{"formula": "ordered CsSrAs0.5Sb0.5", "sg": "P4mm, no. 99", "case": "neutral Cs antisite on the Sr site, 24-atom supercell", "xc": "TASK", "calculated widest gap near the Fermi level [eV]": 2.683, "calculated gap between filled and empty levels [eV]": 0.000}
{"formula": "Mg2Rh (001) surface", "sg": "Cmcm, no. 63", "case": "13.4-Å-thick slab", "xc": "HISS", "density of states within about 0.2 eV of the Fermi level [states/eV per atom]": 0.271}
{"formula": "FeIr5 (010) surface", "sg": "Cm, no. 8", "case": "4.1-Å-thick slab", "xc": "DFT-PBEsol", "surface energy [J/m2]": 3.22}
{"formula": "AuSn5Sb4 (100) surface", "sg": "I4/mmm, no. 139", "case": "8.5-Å-thick slab", "xc": "optB88-vdW", "remark": "doubtful: it includes the strain energy of another functional's geometry", "surface energy [J/m2]": 0.31}
{"formula": "La2W3O12 (lanthanum(III) tungstate)", "sg": "C2/c, no. 15", "case": "Ru-on-W substitution (4-fold site), 1 out of 6", "xc": "BLYP", "remark": "doubtful", "calculated widest gap near the Fermi level [eV]": 1.604}
{"formula": "Co3CuAl4", "sg": "P4/mmm", "case": "(110) surface, 4.0 Å film", "xc": "DFT-PBEsol", "work function [eV]": 4.80}
{"formula": "ScAg8 (110) surface", "sg": "I4/mmm, no. 139", "case": "18.3-Å-thick slab", "xc": "DFT-PBEsol", "density of states within about 0.2 eV of the Fermi level [states/eV per atom]": 0.489}
{"formula": "hexagonal Ga2S3", "sg": "P61", "case": "Te substituting for Ga (site 1 of 2), 1 in 12", "xc": "DFT-PBEsol", "substitution energy [eV]": 2.78}
{"formula": "LaRhNP", "sg": "P4/nmm", "case": "(100) surface, 5.8 Å film", "xc": "DFT-PBEsol", "work function [eV]": 3.13}
{"formula": "Pb6Sn6S8TeSe3", "sg": "Cm, no. 8", "xc": "DFT (r2SCAN)", "remark": "doubtful: it includes the strain energy of another functional's geometry", "energy of mixing from Pb3Sn3S4Se2 and Pb3Sn3S4Te2 in the P3m1 structure [meV/atom]": 3.918}
{"formula": "CoPSe (cobalt phosphoselenide)", "sg": "P2_1/c, no. 14", "case": "S-on-P substitution, 1 out of 8", "xc": "PET-OMat-S (machine-learned potential)", "substitution energy [eV]": 0.40}
{"formula": "Ti4Rh2Pt2Cu3AgAl4", "sg": "I-42m", "xc": "HISS+SOC", "calculated band gap [eV]": 0.00}
{"formula": "RaO (radium oxide)", "sg": "Fm-3m, no. 225", "case": "(110) slab, 22.1-Å-thick slab", "xc": "DFT (r2SCAN)", "surface energy [J/m2]": 0.72}
{"formula": "InGa2B2P5", "sg": "R3m, no. 160", "xc": "hybrid DFT (HSE06)", "calculated widest gap near the Fermi level [eV]": 0.771, "calculated gap between filled and empty levels [eV]": 0.771}
{"formula": "Ra2LuMoO6", "sg": "I4/mmm, no. 139", "case": "Se-on-O substitution, 1 out of 18", "xc": "MS2", "density of states within about 0.4 eV of the Fermi level [states/eV per atom]": 0.417}
{"formula": "CrB-type yttrium monosilicide", "sg": "Cmcm, no. 63", "case": "Sn-on-Si substitution, 1 out of 16", "xc": "DFT (r2SCAN)", "lattice constant a [Å]": 4.306, "lattice constant b [Å]": 10.62, "lattice constant c [Å]": 3.865, "mean distance from the doped site to its 2 nearest neighbours [Å]": 2.697, "change in volume per atom [%]": 1.688}
{"formula": "ordered In0.6Ga0.4P", "sg": "Imm2, no. 44", "case": "neutral Ga antisite on the P site (site 1 of 3), 30-atom supercell", "xc": "CAM-B3LYP", "remark": "doubtful: the moment doesn't fit the electron count, so bands are partly filled on this k-mesh", "calculated widest gap near the Fermi level [eV]": 0.616, "calculated gap between filled and empty levels [eV]": 0.000, "net spin moment of the cell [μB]": 1, "largest spin moment on one atom [μB]": 0.126}
{"formula": "MgZrN2", "sg": "I4_1/amd, no. 141", "xc": "hybrid DFT (HSE06)", "calculated band gap [eV]": 1.61}
{"formula": "Al7P5As2", "sg": "Cm, no. 8", "case": "In-on-Al substitution (site 6 of 7), 1 out of 21", "xc": "ωB97X", "remark": "doubtful: the run may have ended in a false, metastable or unconverged electronic or spin state", "calculated widest gap near the Fermi level [eV]": 6.768, "calculated gap between filled and empty levels [eV]": 6.768}
{"formula": "Nb2Ru3In (110) surface", "sg": "P4/mmm, no. 123", "case": "4.5-Å-thick slab", "xc": "DFT (r2SCAN)", "work function [eV]": 4.55}
{"formula": "ordered Hf0.5Zr0.5Sb0.5As0.5", "sg": "P-6m2, no. 187", "case": "neutral Sb antisite on the Zr site, vs. pure elements, 32 atoms/cell", "xc": "DFT-PBEsol", "defect formation energy [eV]": 3.70}
{"formula": "CdGa2GeO6 (001) surface", "sg": "C2/c, no. 15", "case": "10.5-Å-thick slab", "xc": "DFT (LDA)", "electron affinity [eV]": 5.78}
{"formula": "Sc3PdNi2", "sg": "P4/mmm", "case": "Fe substituting for Ni, 1 in 8", "xc": "DFT (LDA)", "remark": "doubtful: it includes the strain energy of another functional's geometry", "substitution energy [eV]": 0.52}
{"formula": "Cd2ZnS2Te (010) surface", "sg": "Cm, no. 8", "case": "6.2-Å-thick slab", "xc": "DFT (r2SCAN)", "surface energy [J/m2]": 0.37}
{"formula": "ordered Zr0.75Ti1.25CdAu", "sg": "Pm, no. 6", "xc": "DFT (r2SCAN)", "density of states within about 0.4 eV of the Fermi level [states/eV per atom]": 0.667, "energy of mixing from Ti2CdAu and Zr2CdAu in the P21/m structure [meV/atom]": 16.93}
{"formula": "V5Ir4Pt", "sg": "P4/mmm, no. 123", "xc": "vdW-DF3-opt1", "density of states within about 0.2 eV of the Fermi level [states/eV per atom]": 1.060}
{"formula": "SrCa2CuF8", "sg": "P-1, no. 2", "case": "neutral interstitial H, vs. pure elements, 36 atoms/cell", "xc": "r2SCAN+D3(BJ)-ATM", "defect formation energy [eV]": 0.16}
{"formula": "TiSi2 (titanium disilicide)", "sg": "P3_212, no. 153", "case": "As-on-Ti substitution, 1 out of 9", "xc": "PET-OMat-S (machine-learned potential)", "substitution energy [eV]": 3.86}
{"formula": "Y4SiPSe2", "sg": "P2/m, no. 10", "xc": "TM", "energy of formation [eV/atom]": -1.67}
{"formula": "La4RuAu (001) surface", "sg": "C2/c, no. 15", "case": "12.2-Å-thick slab", "xc": "DFT (r2SCAN)", "mean distance to the nearest neighbour [Å]": 2.790, "distance between the film's outermost nuclei [Å]": 12.05, "shortest distance between two atoms [Å]": 2.374}
{"formula": "Sr6Y3CdAg5", "sg": "Pmc2_1, no. 26", "case": "middle dopant pair", "xc": "DFT (r2SCAN)", "density of states within about 0.4 eV of the Fermi level [states/eV per atom]": 0.864}
{"formula": "YHOSe", "sg": "P2_1/m, no. 11", "xc": "DFT-PBEsol", "remark": "without LO-TO splitting", "top optical phonon [cm-1]": 3451}